Calculations on the gas-phase reaction HfCl3(OEt) → HfCl2(OEt) + Cl with a collision-limit estimate on ωB97M(2)//PBE0-D3(BJ) (remark: not checked against measurements) yield a log10(k∞,max/s⁻¹) at 200 °C of -38.6, a log10(k∞,max/s⁻¹) at 300 °C of -28.8 and a log10(k∞,max/s⁻¹) at 400 °C of -22.0.
Calculations on the band of the Si-Si stretch of SiH2 bonded to C and Si (mixed with the motion of the slab's own bonds; one mode per cell) at the reacting site after the step SiH3CH3(g) → SiH2CH3* + H* (at an adatom and the nearest rest atom (bare Si and bare Si)) on clean Si(111)-2×2 with adatoms (lateral cell size 1.5 nm²) with GGA-PBEsol (remark: not checked against measurements; the product may have lower forms; rough, from few k-points) yield an IIR per cell (in-plane, x + y) of 0.0 km/mol.